{"formula": "C8H6CrSe4", "sg": "P-1", "xc": "rVV10", "remark": "without LO-TO splitting", "ω_max(Γ) [cm-1]": 3161}
{"formula": "Ti8CoIr", "sg": "P2_1/m, no. 11", "case": "+1.5% shear strain between [001] and [100]", "xc": "LDA", "mean density of states in a window of roughly ±0.4 eV centred on EF [states/eV per atom]": 1.323}
{"formula": "HfTiRhCu3", "sg": "P4mm", "case": "on the lattice of HfTiRhAu3", "xc": "PBEsol+DMFT", "maximum long-time d-shell magnetic moment in the paramagnetic phase [μ_B]": 0.546, "largest unscreened (instantaneous) d-shell local moment [μ_B]": 1.715, "ratio of the quasiparticle effective mass to the band mass": 1.560}
{"formula": "Ba2Bi2O7", "sg": "C2/m", "case": "-1.2% biaxial strain in the (010) plane", "xc": "r²SCAN", "elastic strain energy [meV per atom]": 1.281, "average in-plane normal stress (+ tensile, − compressive) [GPa]": -0.605}
{"formula": "Ba4AgAu2Bi", "sg": "R3m", "case": "R3m order with 50% unlike pairs", "xc": "HSE12s", "remark": "doubtful: it includes the strain energy of another functional's geometry", "configurational energy (R-3m ordering taken as zero) [meV per atom]": 0.165}
{"formula": "NaPtO6I", "sg": "P312, no. 149", "xc": "TM", "cell volume per atom [Å3/atom]": 13.0}
{"formula": "Ti3MnPd4", "sg": "P4/mmm, no. 123", "case": "-1.6% biaxial strain in the (001) plane", "xc": "PBEsol", "mean density of states in a window of roughly ±0.2 eV centred on EF [states/eV per atom]": 0.629, "elastic strain energy [meV per atom]": 3.444, "average in-plane normal stress (+ tensile, − compressive) [GPa]": -2.309}
{"formula": "Rb4F3Br", "sg": "Pmmm, no. 47", "xc": "SevenNet-l3i5 (machine-learned potential)", "heat of formation [eV per atom]": -2.42}
{"formula": "TaTi2S2Se4", "sg": "P3m1, no. 156", "xc": "rev-vdW-DF2", "heat of formation [eV per atom]": -1.06}
{"formula": "GaSeF", "sg": "C2/m", "xc": "SevenNet-0+D3(BJ) (machine-learned potential)", "remark": "doubtful: the cell is unstable against strain in DFT", "Voigt–Reuss–Hill shear modulus [GPa]": 9.30, "VRH-averaged elastic modulus E [GPa]": 23.79, "Hill-averaged Poisson ratio": 0.278}
{"formula": "Fe2PtAl3", "sg": "P4/mmm, no. 123", "xc": "SOGGA", "remark": "without LO-TO splitting", "ω_max(Γ) [cm-1]": 382}
{"formula": "C14H24N2NiO15P4", "sg": "C2/c, no. 15", "case": "+2% biaxial strain in the (001) plane, other dimensions held", "xc": "rVV10", "maximum local spin moment [μ_B]": 1.593}
{"formula": "ordered Ti3Mo0.5W0.5Fe2", "sg": "I4/mmm, no. 139", "xc": "r²SCAN", "lattice parameter along the a axis [Å]": 4.230, "lattice parameter c [Å]": 18.51, "crystal density [g/cm3]": 7.927, "mean nearest-neighbour distance [Å]": 2.594}
{"formula": "Pb3Sn2ZnS6", "sg": "C2/m", "xc": "HSE06", "cell volume per atom [Å3/atom]": 24.8}
{"formula": "HfSnPt2Te8", "sg": "P2/m, no. 10", "xc": "rSCAN", "mean density of states in a window of roughly ±0.4 eV centred on EF [states/eV per atom]": 0.307}
{"formula": "ordered Mg0.75Cd0.25IrRhAl", "sg": "P-43m, no. 215", "xc": "LDA", "remark": "doubtful: it includes the strain energy of another functional's geometry", "heat of formation [eV per atom]": -0.66}
{"formula": "SiTe", "sg": "C2, no. 5", "case": "+1% uniaxial strain along [100]", "xc": "vdW-DF3-opt2", "cell volume per atom [Å3/atom]": 30.6}
{"formula": "Hf2Ru3N5", "sg": "I4/mmm, no. 139", "xc": "r²SCAN", "heat of formation [eV per atom]": -0.52}
{"formula": "Ba2V2O5", "sg": "P4/mmm, no. 123", "xc": "PBEsol", "mean density of states in a window of roughly ±0.2 eV centred on EF [states/eV per atom]": 0.426}
{"formula": "YAu2InAl", "sg": "P4/nmm, no. 129", "xc": "r²SCAN", "cell volume per atom [Å3/atom]": 21.2}
{"formula": "Cd2HgS2Te", "sg": "Cm, no. 8", "case": "at 1 GPa", "xc": "HSE06", "cell volume per atom [Å3/atom]": 28.1}
{"formula": "TiNiCu2", "sg": "F-43m", "xc": "MACE-MPA-0 (machine-learned potential)", "remark": "without LO-TO splitting", "ω_max(Γ) [cm-1]": 239}
{"formula": "LaNbVSi2C", "sg": "P4/mmm, no. 123", "case": "at 5 GPa", "xc": "r²SCAN", "calculated electronic band gap [eV]": 0.00}
{"formula": "KCdCO3H", "sg": "P-6m2, no. 187", "xc": "SevenNet-l3i5+D3(BJ) (machine-learned potential)", "bulk modulus [GPa]": 55}
{"formula": "Hf2GaC", "sg": "R3m", "case": "at 6 GPa", "xc": "HSE06", "calculated electronic band gap [eV]": 0.00}
{"formula": "La3Cu", "sg": "Pnma", "xc": "r²SCAN", "lattice parameter along the a axis [Å]": 7.146, "lattice constant b [Å]": 10.48, "lattice parameter c [Å]": 6.722, "crystal density [g/cm3]": 6.334, "mean nearest-neighbour distance [Å]": 2.984, "shortest center-to-vertex distance in the Cu coordination polyhedron [Å]": 2.971}
{"formula": "Sr2SnO4", "sg": "I4/mmm, no. 139", "case": "at 15 GPa", "xc": "PBEsol", "cell volume per atom [Å3/atom]": 13.4}
{"formula": "MgTi3Ni4", "sg": "R-3m", "xc": "r²SCAN", "C33 [GPa]": 202.2, "C44 [GPa]": 55.68, "Hill-averaged Poisson ratio": 0.330, "longitudinal sound velocity vl (polycrystalline) [km/s]": 5.955, "polycrystalline shear wave velocity [km/s]": 3.002, "ΘD (elastic) [K]": 421.1}
{"formula": "ordered Mg0.5Hg0.25Cd0.25Te", "sg": "P3m1, no. 156", "xc": "r²SCAN", "C33 [GPa]": 66.15, "C44 [GPa]": 11.18, "Hill-averaged Poisson ratio": 0.346, "longitudinal sound velocity vl (polycrystalline) [km/s]": 3.293, "polycrystalline shear wave velocity [km/s]": 1.598, "ΘD (elastic) [K]": 164.0}
{"formula": "Co3Ni2", "sg": "R-3m, no. 166", "xc": "MACE-MPA-0 (machine-learned potential)", "C44 [GPa]": 88.33, "Hill-averaged Poisson ratio": 0.289, "longitudinal sound velocity vl (polycrystalline) [km/s]": 6.156, "polycrystalline shear wave velocity [km/s]": 3.355, "ΘD (elastic) [K]": 502.2}
{"formula": "Mg3Cu3Sb4", "sg": "P-43m, no. 215", "xc": "r²SCAN", "calculated electronic band gap [eV]": 0.00}
{"formula": "FeGa3", "sg": "P42/mnm", "case": "+6.75% shear strain between [100] and [001]", "xc": "r²SCAN", "mean nearest-neighbour distance [Å]": 2.352, "shortest center-to-vertex distance in the Ga coordination polyhedron [Å]": 2.330, "longest center-to-vertex distance in the Ga coordination polyhedron [Å]": 2.558}